Relaxed structures from a DFT study of Rh(PF3)2 adsorbed on Si-terminated MnP-type RhSi(011) (axes b < a < c) precovered with 12.6 Si per nm²

They can include metastable forms and reference structures, such as a clean host or a free molecule. Learned potentials proposed many of the starting structures, and made any amorphous part.

A slab (F6P2Rh49Si68), relaxed in rev-vdW-DF2 with the first 48 atoms held:
125
Lattice="13.2151 0 0 -5.5688 11.9845 0 0 0 27.5" pbc="T T F"
Si 12.645 1.027 6
Si 5.431 1.414 6
Si 7.949 4.023 6
Si 0.735 4.41 6
Si 3.253 7.019 6
Si 9.255 7.406 6
Si -1.443 10.016 6
Si 4.559 10.403 6
Rh 10.353 0.718 6.726
Rh 1.421 2.201 6.726
Rh 5.657 3.714 6.726
Rh 9.94 5.197 6.726
Rh 0.961 6.71 6.726
Rh 5.244 8.194 6.726
Rh -3.735 9.707 6.726
Rh 0.548 11.19 6.726
Rh 3.475 0.243 6.992
Rh 7.711 1.756 6.992
Rh -1.221 3.239 6.992
Rh 3.015 4.752 6.992
Rh 7.298 6.235 6.992
Rh -1.681 7.748 6.992
Rh 2.602 9.231 6.992
Rh 6.838 10.744 6.992
Si 3.701 2.543 7.718
Si 9.702 2.93 7.718
Si -0.995 5.539 7.718
Si 5.006 5.926 7.718
Si 7.524 8.535 7.718
Si 0.31 8.922 7.718
Si 2.828 11.531 7.718
Si -4.386 11.918 7.718
Si 0.161 2.173 8.795
Si 6.162 2.559 8.795
Si 8.68 5.169 8.795
Si 1.466 5.556 8.795
Si 3.984 8.165 8.795
Si -3.23 8.552 8.795
Si -0.712 11.161 8.795
Si 5.289 11.548 8.795
Rh 6.848 0.35 9.521
Rh 11.084 1.863 9.521
Rh 2.152 3.346 9.521
Rh 6.388 4.859 9.521
Rh -2.544 6.343 9.521
Rh 1.692 7.856 9.521
Rh 5.975 9.339 9.521
Rh -3.004 10.852 9.521
Rh 4.209 1.395 9.778
Rh 8.454 2.927 9.812
Rh -0.476 4.404 9.799
Rh 3.769 5.921 9.829
Rh 8.053 7.397 9.79
Rh -0.953 8.906 9.782
Rh 3.345 10.392 9.763
Rh 7.588 11.934 9.758
Si 9.106 0.702 10.543
Si 1.935 1.076 10.523
Si 4.455 3.685 10.508
Si 10.45 4.088 10.492
Si -0.289 6.715 10.511
Si 5.802 7.052 10.521
Si 8.246 9.718 10.453
Si 1.062 10.072 10.46
Si 5.615 0.386 11.572
Si 11.616 0.801 11.574
Si 0.923 3.375 11.587
Si 9.438 6.371 11.629
Si 2.236 6.738 11.572
Si 4.748 9.38 11.553
Si -2.485 9.742 11.6
Si 6.944 3.807 11.654
Rh 6.771 10.607 12.218
Rh 2.462 9.07 12.282
Rh 3.315 0.09 12.378
Rh 7.629 1.558 12.395
Rh -1.358 3.081 12.366
Rh 2.905 4.523 12.383
Rh -1.776 7.54 12.407
Rh -0.229 10.051 12.45
Rh 7.148 6.129 12.456
Rh 8.734 8.55 12.506
Rh 0.673 1.121 12.649
Rh 4.97 2.555 12.586
Rh 9.198 4.063 12.563
Rh 0.287 5.584 12.582
Rh 4.474 7.07 12.598
Rh 4.104 11.541 12.648
Si 1.694 11.294 13.229
Si 2.639 2.334 13.349
Si 5.223 4.807 13.284
Si -2.064 5.336 13.329
Si 0.553 7.921 13.317
Si 6.402 8.38 13.284
Si -4.157 10.83 13.263
Si 9.983 1.82 13.404
Si -0.718 2.119 14.432
Si 1.872 5.265 14.413
Si 2.975 7.907 14.411
Si 5.63 10.383 14.383
Si 6.441 1.443 14.526
Si -1.948 11.191 14.624
Si 3.278 10.219 14.738
Si 7.384 11.844 14.813
Si -0.306 4.373 14.901
Si 8.984 4.882 14.862
Si 7.492 6.715 14.943
Si -2.043 7.716 14.865
Si 4.094 1.487 15.01
Si 8.478 2.593 15.004
Si 8.977 8.551 14.989
Si -0.347 9.477 15.023
Si 5.106 6.216 15.089
Si 1.337 11.203 15.757
Si -2.152 5.558 15.891
Si -4 10.727 15.861
Rh 3.012 6.35 16.221
F 1.94 3.349 17.273
P 2.905 4.574 17.561
F 4.542 8.984 17.567
F 4.23 3.735 17.785
P 3.411 7.896 17.789
F 2.25 8.884 18.212
F 2.527 4.771 19.084
F 3.849 7.448 19.24

A slab (F6P2Rh49Si68), relaxed in rev-vdW-DF2 with the first 48 atoms held:
125
Lattice="13.2151 0 0 -5.5688 11.9845 0 0 0 27.5" pbc="T T F"
Si 12.645 1.027 6
Si 5.431 1.414 6
Si 7.949 4.023 6
Si 0.735 4.41 6
Si 3.253 7.019 6
Si 9.255 7.406 6
Si -1.443 10.016 6
Si 4.559 10.403 6
Rh 10.353 0.718 6.726
Rh 1.421 2.201 6.726
Rh 5.657 3.714 6.726
Rh 9.94 5.197 6.726
Rh 0.961 6.71 6.726
Rh 5.244 8.194 6.726
Rh -3.735 9.707 6.726
Rh 0.548 11.19 6.726
Rh 3.475 0.243 6.992
Rh 7.711 1.756 6.992
Rh -1.221 3.239 6.992
Rh 3.015 4.752 6.992
Rh 7.298 6.235 6.992
Rh -1.681 7.748 6.992
Rh 2.602 9.231 6.992
Rh 6.838 10.744 6.992
Si 3.701 2.543 7.718
Si 9.702 2.93 7.718
Si -0.995 5.539 7.718
Si 5.006 5.926 7.718
Si 7.524 8.535 7.718
Si 0.31 8.922 7.718
Si 2.828 11.531 7.718
Si -4.386 11.918 7.718
Si 0.161 2.173 8.795
Si 6.162 2.559 8.795
Si 8.68 5.169 8.795
Si 1.466 5.556 8.795
Si 3.984 8.165 8.795
Si -3.23 8.552 8.795
Si -0.712 11.161 8.795
Si 5.289 11.548 8.795
Rh 6.848 0.35 9.521
Rh 11.084 1.863 9.521
Rh 2.152 3.346 9.521
Rh 6.388 4.859 9.521
Rh -2.544 6.343 9.521
Rh 1.692 7.856 9.521
Rh 5.975 9.339 9.521
Rh -3.004 10.852 9.521
Rh 4.209 1.395 9.778
Rh 8.454 2.927 9.811
Rh -0.476 4.404 9.798
Rh 3.769 5.921 9.829
Rh 8.053 7.397 9.79
Rh -0.953 8.906 9.782
Rh 3.345 10.392 9.763
Rh 7.588 11.934 9.758
Si 9.106 0.702 10.544
Si 1.934 1.076 10.524
Si 4.455 3.685 10.508
Si 10.45 4.087 10.492
Si -0.288 6.715 10.51
Si 5.802 7.052 10.522
Si 8.246 9.718 10.453
Si 1.062 10.072 10.46
Si 5.615 0.387 11.572
Si 11.616 0.802 11.574
Si 0.923 3.375 11.587
Si 9.437 6.37 11.629
Si 2.236 6.738 11.572
Si 4.748 9.38 11.554
Si -2.485 9.742 11.599
Si 6.944 3.807 11.654
Rh 6.771 10.608 12.219
Rh 2.461 9.07 12.283
Rh 3.315 0.091 12.377
Rh 7.629 1.558 12.397
Rh -1.357 3.084 12.362
Rh 2.904 4.523 12.383
Rh -1.776 7.54 12.406
Rh -0.229 10.051 12.45
Rh 7.147 6.128 12.457
Rh 8.734 8.55 12.505
Rh 0.672 1.121 12.649
Rh 4.97 2.555 12.587
Rh 9.198 4.063 12.563
Rh 0.287 5.585 12.581
Rh 4.473 7.069 12.598
Rh 4.105 11.541 12.649
Si 1.694 11.295 13.229
Si 2.639 2.334 13.349
Si 5.223 4.807 13.284
Si -2.064 5.335 13.327
Si 0.552 7.921 13.317
Si 6.402 8.379 13.283
Si -4.156 10.83 13.261
Si 9.986 1.82 13.408
Si -0.732 2.115 14.432
Si 1.869 5.263 14.413
Si 2.977 7.906 14.41
Si 5.629 10.38 14.383
Si 6.44 1.444 14.527
Si -1.948 11.192 14.623
Si 3.277 10.218 14.738
Si 7.384 11.842 14.808
Si -0.309 4.369 14.899
Si 8.982 4.883 14.861
Si 7.49 6.715 14.944
Si -2.043 7.716 14.864
Si 4.093 1.488 15.012
Si 8.475 2.595 15.005
Si 8.976 8.55 14.988
Si -0.348 9.477 15.023
Si 5.102 6.214 15.091
Si 1.337 11.204 15.758
Si -2.153 5.557 15.889
Si -4 10.726 15.859
Rh 3.006 6.35 16.221
F 1.928 3.348 17.273
P 2.884 4.577 17.567
F 4.552 8.977 17.563
F 4.209 3.744 17.815
P 3.417 7.894 17.789
F 2.262 8.888 18.216
F 2.484 4.782 19.084
F 3.858 7.444 19.238

A slab (F6P2Rh49Si68), relaxed in rev-vdW-DF2 with the first 48 atoms held:
125
Lattice="13.2151 0 0 -5.5688 11.9845 0 0 0 27.5" pbc="T T F"
Si 12.645 1.027 6
Si 5.431 1.414 6
Si 7.949 4.023 6
Si 0.735 4.41 6
Si 3.253 7.019 6
Si 9.255 7.406 6
Si -1.443 10.016 6
Si 4.559 10.403 6
Rh 10.353 0.718 6.726
Rh 1.421 2.201 6.726
Rh 5.657 3.714 6.726
Rh 9.94 5.197 6.726
Rh 0.961 6.71 6.726
Rh 5.244 8.194 6.726
Rh -3.735 9.707 6.726
Rh 0.548 11.19 6.726
Rh 3.475 0.243 6.992
Rh 7.711 1.756 6.992
Rh -1.221 3.239 6.992
Rh 3.015 4.752 6.992
Rh 7.298 6.235 6.992
Rh -1.681 7.748 6.992
Rh 2.602 9.231 6.992
Rh 6.838 10.744 6.992
Si 3.701 2.543 7.718
Si 9.702 2.93 7.718
Si -0.995 5.539 7.718
Si 5.006 5.926 7.718
Si 7.524 8.535 7.718
Si 0.31 8.922 7.718
Si 2.828 11.531 7.718
Si -4.386 11.918 7.718
Si 0.161 2.173 8.795
Si 6.162 2.559 8.795
Si 8.68 5.169 8.795
Si 1.466 5.556 8.795
Si 3.984 8.165 8.795
Si -3.23 8.552 8.795
Si -0.712 11.161 8.795
Si 5.289 11.548 8.795
Rh 6.848 0.35 9.521
Rh 11.084 1.863 9.521
Rh 2.152 3.346 9.521
Rh 6.388 4.859 9.521
Rh -2.544 6.343 9.521
Rh 1.692 7.856 9.521
Rh 5.975 9.339 9.521
Rh -3.004 10.852 9.521
Rh 4.21 1.395 9.778
Rh 8.454 2.928 9.812
Rh -0.476 4.404 9.8
Rh 3.769 5.921 9.829
Rh 8.054 7.397 9.791
Rh -0.953 8.906 9.782
Rh 3.345 10.392 9.762
Rh 7.588 11.934 9.759
Si 9.106 0.703 10.543
Si 1.935 1.076 10.524
Si 4.455 3.685 10.507
Si 10.45 4.088 10.493
Si -0.289 6.715 10.511
Si 5.802 7.053 10.522
Si 8.247 9.718 10.454
Si 1.062 10.072 10.459
Si 5.615 0.386 11.572
Si 11.616 0.803 11.575
Si 0.923 3.375 11.587
Si 9.439 6.372 11.63
Si 2.237 6.739 11.572
Si 4.749 9.382 11.554
Si -2.484 9.742 11.6
Si 6.945 3.808 11.653
Rh 6.771 10.609 12.219
Rh 2.463 9.072 12.28
Rh 3.315 0.09 12.378
Rh 7.629 1.558 12.394
Rh -1.357 3.083 12.37
Rh 2.906 4.523 12.383
Rh -1.775 7.541 12.408
Rh -0.228 10.051 12.45
Rh 7.148 6.13 12.456
Rh 8.734 8.551 12.508
Rh 0.674 1.121 12.649
Rh 4.97 2.555 12.586
Rh 9.198 4.064 12.564
Rh 0.288 5.585 12.583
Rh 4.473 7.07 12.6
Rh 4.105 11.542 12.648
Si 1.694 11.295 13.228
Si 2.64 2.335 13.349
Si 5.224 4.806 13.281
Si -2.063 5.337 13.33
Si 0.554 7.923 13.317
Si 6.402 8.382 13.284
Si -4.156 10.831 13.265
Si 9.982 1.821 13.402
Si -0.713 2.12 14.434
Si 1.874 5.266 14.412
Si 2.971 7.911 14.41
Si 5.629 10.384 14.383
Si 6.443 1.446 14.526
Si -1.948 11.196 14.626
Si 3.278 10.222 14.739
Si 7.384 11.845 14.815
Si -0.303 4.375 14.902
Si 8.988 4.883 14.864
Si 7.5 6.717 14.942
Si -2.038 7.718 14.867
Si 4.096 1.492 15.012
Si 8.481 2.595 15.007
Si 8.983 8.554 14.99
Si -0.347 9.482 15.023
Si 5.114 6.217 15.084
Si 1.338 11.207 15.757
Si -2.149 5.559 15.893
Si -3.999 10.729 15.863
Rh 3.021 6.352 16.218
F 1.947 3.351 17.274
F 4.587 8.974 17.548
P 2.905 4.579 17.564
F 4.23 3.747 17.809
P 3.449 7.895 17.782
F 2.3 8.893 18.216
F 2.51 4.785 19.082
F 3.898 7.444 19.228

A slab (F6P2Rh49Si68), relaxed in rev-vdW-DF2 with the first 48 atoms held:
125
Lattice="13.2151 0 0 -5.5688 11.9845 0 0 0 27.5" pbc="T T F"
Si 12.645 1.027 6
Si 5.431 1.414 6
Si 7.949 4.023 6
Si 0.735 4.41 6
Si 3.253 7.019 6
Si 9.255 7.406 6
Si -1.443 10.016 6
Si 4.559 10.403 6
Rh 10.353 0.718 6.726
Rh 1.421 2.201 6.726
Rh 5.657 3.714 6.726
Rh 9.94 5.197 6.726
Rh 0.961 6.71 6.726
Rh 5.244 8.194 6.726
Rh -3.735 9.707 6.726
Rh 0.548 11.19 6.726
Rh 3.475 0.243 6.992
Rh 7.711 1.756 6.992
Rh -1.221 3.239 6.992
Rh 3.015 4.752 6.992
Rh 7.298 6.235 6.992
Rh -1.681 7.748 6.992
Rh 2.602 9.231 6.992
Rh 6.838 10.744 6.992
Si 3.701 2.543 7.718
Si 9.702 2.93 7.718
Si -0.995 5.539 7.718
Si 5.006 5.926 7.718
Si 7.524 8.535 7.718
Si 0.31 8.922 7.718
Si 2.828 11.531 7.718
Si -4.386 11.918 7.718
Si 0.161 2.173 8.795
Si 6.162 2.559 8.795
Si 8.68 5.169 8.795
Si 1.466 5.556 8.795
Si 3.984 8.165 8.795
Si -3.23 8.552 8.795
Si -0.712 11.161 8.795
Si 5.289 11.548 8.795
Rh 6.848 0.35 9.521
Rh 11.084 1.863 9.521
Rh 2.152 3.346 9.521
Rh 6.388 4.859 9.521
Rh -2.544 6.343 9.521
Rh 1.692 7.856 9.521
Rh 5.975 9.339 9.521
Rh -3.004 10.852 9.521
Rh 4.224 1.41 9.791
Rh 8.444 2.918 9.842
Rh -0.469 4.406 9.778
Rh 3.758 5.91 9.808
Rh 8.06 7.404 9.781
Rh -0.947 8.907 9.794
Rh 3.34 10.393 9.77
Rh 7.591 11.926 9.769
Si 1.945 1.088 10.498
Si 4.442 3.694 10.539
Si 10.451 4.097 10.462
Si -0.285 6.704 10.532
Si 5.806 7.054 10.471
Si 8.255 9.709 10.467
Si 1.065 10.074 10.483
Si 9.076 0.702 10.565
Si 11.611 0.773 11.548
Si 4.742 9.385 11.536
Si 5.656 0.449 11.622
Si 0.957 3.434 11.596
Si 9.452 6.376 11.617
Si 2.223 6.751 11.578
Si -2.471 9.753 11.6
Si 6.935 3.786 11.688
Rh -1.368 3.061 12.263
Rh 6.774 10.604 12.255
Rh 3.329 0.117 12.373
Rh 7.172 6.118 12.386
Rh -1.771 7.551 12.42
Rh 2.482 9.081 12.352
Rh 7.633 1.564 12.539
Rh 9.215 4.059 12.538
Rh 2.926 4.585 12.466
Rh 4.484 7.06 12.496
Rh 8.755 8.56 12.541
Rh -0.221 10.087 12.479
Rh 0.671 1.124 12.598
Rh 0.284 5.594 12.635
Rh 4.121 11.537 12.645
Rh 4.946 2.625 12.671
Si 6.406 8.387 13.219
Si 2.582 2.328 13.312
Si 5.245 4.888 13.335
Si -2.058 5.33 13.317
Si 0.542 7.945 13.3
Si -4.139 10.858 13.268
Si 1.743 11.252 13.28
Si 10.044 1.825 13.369
Si -0.661 2.215 14.346
Si 5.62 10.406 14.401
Si 1.946 5.351 14.547
Si 3.018 7.618 14.453
Si -1.895 11.205 14.635
Si 3.314 9.942 14.708
Si 6.816 1.175 14.828
Si 4.507 1.373 14.83
Si 9.05 4.897 14.826
Si 7.687 6.832 14.795
Si 7.37 11.908 14.79
Si -0.289 4.493 14.902
Si 5.281 6.675 14.877
Si -1.974 7.742 14.894
Si 9.107 8.668 15.005
Si -0.277 9.481 15.044
Si 8.698 2.586 15.085
Rh 3.397 3.406 15.337
Si -2.142 5.585 15.916
Si -3.973 10.838 15.876
Si 1.541 10.969 15.876
F 6.474 4.283 16.66
P 4.906 4.133 16.884
F 0.642 2.237 16.994
P 2.14 2.761 17.006
F 4.683 5.447 17.748
F 2.715 1.578 17.88
F 5.032 3.142 18.121
F 1.951 3.812 18.175
